With r2SCAN, we obtain for WTiCN (R3m) (at 7.5 GPa) a min. optical phonon freq. at Γ (imag. as negative) of 180.5 1/cm. With PBEsol, we obtain for hexagonal perovskite Ba$_5$Ta$_4$O$_{15}$ (+0.8% axial strain in the [1-100] direction) (remark: without LO-TO splitting) a highest-frequency Γ mode without LO–TO splitting of 848 1/cm. With HSE06, we obtain for Zn$_3$SnTe$_4$ (I-42m) a heat of formation of -0.39 eV per atom. Calculations on YGaH6 (R-3m) with vdW-DF2 yield a min. optical phonon freq. at Γ (imag. as negative) of -718.1 1/cm.